First-principles data

formula & symmetry & method & computed band gap [eV] \\
\hline
HfKLaO$_6$Zr & Cm & DD-RSH-CAM & 6.89 \\